PbSe₃Si (R3m, No. 160), +0.8% biaxial strain in the (0001) plane
functional: rev-vdW-DF2
cell length a: 3.692 Å
lattice constant c: 31.92 Å
ρ: 6.240 g/cm3
nearest-neighbor distance averaged over all atoms: 2.640 Å
min. Se–1NN distance: 2.545 Å
d_max from Se to its first coordination shell: 2.772 Å

CGePb₂ (Pmn2₁, No. 31)
functional: PBE+D3
remark: doubtful: it includes the strain energy of another functional's geometry
heat of formation: 0.96 eV per atom